Co2GaGe (P21), (100) surface by RPBE => adsorption energy of CO by RPBE -1.82 eV
Sr₂CaZnGaAsO₄ (P4/nmm), gap: HSE06, wavelength: 589, thickness: 500 by r2SCAN with independent particles and HSE06's gap, at long wavelengths => long-wave refractive index by independent particles 2.36, long-wave birefringence by independent particles 0.027
Ti4Ge4Sb3Te (P4/nmm) by r2SCAN+rVV10 => formation energy -0.52 eV/atom
SrGa2(SeO3)4 (P-1) by r2SCAN => density 4.66 g/cm³, energy above competing phases -16 meV/atom, cohesive energy 4.20 eV/atom
TiSi₁₅C₁₆ (P3m1), (11-20) facet by r2SCAN => surface energy 2.67 J/m2
Cs₂Zr₃Nb₆Sn₄C₆ (R-3) by r2SCAN => surface energy of the lowest termination of the easiest face 0.07 J/m², work function of the lowest termination of the easiest face 1.14 eV
MnNiAl₂ (P-3m1) by r2SCAN => shear modulus 72 GPa, Young's modulus 180 GPa
Al₃WMo₄O₂₀ (P-1) by r2SCAN+U => calculated band gap 0.55 eV